- HF-exposed hydroxylated m-ZrO2(001) (starting surface 7.5 bridging OH/nm², HF uptake 1.9 per nm²), 1.07 nm² cell: r2SCAN+rVV10 (remark: from a provisional projection) avg. ICOHP (Zr–O back bonds, intact), before modification, surface Zr binding 1 added F -4.60 eV, mean ICOHP of remaining zirconium–oxygen back bonds after the modification at surface Zr attached to 1 added F -3.93 eV
- hexagonal La2O3(0001) with 5.8 HF nm⁻² adsorbed on the initially clean surface, 1.20 nm² cell: r2SCAN+rVV10 (remark: a rebuilt layer, which a real surface needn't reach; from a provisional projection) avg. ICOHP (La–O back bonds, intact), before modification, surface La binding 1 added F -3.37 eV, mean ICOHP of remaining lanthanum–oxygen back bonds after the modification at surface La attached to 1 added F -3.45 eV